Calculated properties

WPtSe4 (P2/m, No. 10) was studied in r2SCAN+rVV10, where its density of states within about 0.2 eV of the Fermi energy equals 0.515 states/eV per atom. ordered Ge0.2Si0.8C (P3m1, No. 156) (on the lattice of SnSi4C5) was studied in GFN1-xTB (tight binding), where its m_h* (harmonic average over directions) equals 0.775 m₀. Within DFT (PBEsol), KLaZrRuO6 (F-43m, No. 216) is found to have a density of states within about 0.2 eV of the Fermi energy of 0.268 states/eV per atom, a spin polarisation in the vicinity of the Fermi level of -69.57 % and a highest spin magnetic moment among all atomic sites of 1.363 Bohr magnetons. CdNiSi2O6 (C2/c) was studied in r2SCAN meta-GGA, where its total magnetic moment per atom equals 0.20 μ_B/atom. ordered Sn0.125Ge0.625Si0.25 (P3m1, No. 156) (P3m1 order with 40% unlike pairs) was studied in PET-MAD-S 1.6 (machine-learned potential), where its total energy with respect to the P3m1 configuration with 20% unlike-atom pairs equals 0.229 meV/atom. Within DFT (PBEsol), zinc-blende InP (F-43m) (+0.5% biaxial strain in the (001) plane) is found to have a computed direct band gap of 0.273 eV. In experiments on unstrained InP (cubic (-43m), F-43m), the band gap is 1.35 eV. AgInGa2 (C2/m, No. 12) was studied in PET-OMAD-S (machine-learned potential), where its V/N equals 19.3 Å3/atom. Ce3TiO8 (C2/m) was studied in DFT (PBEsol), where its average of the 8 shortest interatomic distances from the Ti site equals 2.160 Å. Within DFT (PBEsol), Mn3FeNi4 (P4/mmm, No. 123) (-2% biaxial strain in the (001) plane) is found to have a total magnetic moment per atom of 1.97 μ_B/atom. GaAl5P3As3 (P3m1) (at 2 GPa) was studied in WC, where its computed direct band gap equals 1.567 eV. CdZn2O3 (Cm, No. 8) was studied in r2SCAN+rVV10 (remark: doubtful: it includes the strain energy of another functional's geometry), where its ΔH_f equals -1.48 eV per atom. ScBiO3 (R3c, No. 161) was studied in GW (G0W0 from PBE), where its computed electronic band gap equals 4.05 eV. Within PET-OMAD-S (machine-learned potential), B2 nickel monoaluminide (Pm-3m, No. 221) (-2% uniaxial strain along [111]) is found to have a strain energy per atom of 4.344 meV/atom and a uniaxial stress (+ tensile, − compressive) of -6.097 GPa. NaLaTi2O6 (Fm-3m) (at 6 GPa) was studied in r2SCAN meta-GGA, where its computed electronic band gap equals 2.30 eV. WS2 (tungsten disulfide) (P6_3/mmc, No. 194) (-2% biaxial strain in the (0001) plane) was studied in PBE+D3(BJ), where its a-axis length equals 3.091 Å, its cell length c equals 12.22 Å, its crystallographic density D_x equals 8.144 g/cm3, its average nearest-neighbor distance equals 2.395 Å, its minimum distance from S to its nearest neighbors equals 2.395 Å and its largest S–ligand distance in the first coordination shell equals 2.395 Å. Measurements on unstrained WS2 (hexagonal P63/mmc) find a = 3.164, c = 12.35 Å. Measurements on unstrained WS2 (tungstenite, hexagonal, P63/mmc) find a density of 7.5 g/cm³ (283 K). In2GaAlO6 (R3, No. 146) (-1.2% biaxial strain in the (0001) plane) was studied in SevenNet-l3i5 (machine-learned potential), where its strain energy per atom equals 3.929 meV/atom and its average in-plane stress (tensile positive) equals -4.718 GPa. Within DFT (PBE), In4Au3P7 (R3m) is found to have a crystallographic density D_x of 6.215 g/cm3, an average nearest-neighbor distance of 2.484 Å, an a-axis length of 4.116 Å, a cell length c of 69.21 Å and an average of the 4 shortest interatomic distances from the Au site of 2.445 Å. Within r2SCAN meta-GGA, MgO (magnesium oxide) (at 9 GPa) is found to have a melting temperature of 3954 K. In the lab, MgO (face-centred cubic, Fm-3m) at ambient pressure shows a melting point of 2800 °C. MgFeGe (P-62m, No. 189) was studied in r2SCAN meta-GGA, where its total magnetic moment per atom equals 0.84 μ_B/atom. Within rev-vdW-DF2, YScInN3 (I4mm, No. 107) (+1% biaxial strain in the (100) plane) (remark: doubtful) is found to have an electron effective mass of 0.30 m₀. CdZn3S2Te2 (P-4m2) (+0.8% biaxial strain in the (001) plane) was studied in Stillinger-Weber (force field), where its V/N equals 25.2 Å3/atom. LaWSb3 (Pbcm, No. 57) was studied in SevenNet-l3i5 (machine-learned potential) (remark: without LO-TO splitting), where its maximum zone-center phonon frequency (no LO-TO splitting) equals 183 1/cm. GaN (gallium nitride) (-1.2% uniaxial strain along [1-100]) was studied in GFN1-xTB (tight binding), where its strain energy per atom equals 0.859 meV/atom and its uniaxial stress (+ tensile, − compressive) equals -1.769 GPa. Within MACE-MPA-0 (machine-learned potential), K2SnO3 (Pnma) (+4.5% biaxial strain in the (100) plane, other dimensions held) is found to have a strain energy per atom of 19.44 meV/atom and an average in-plane stress (tensile positive) of 3.292 GPa.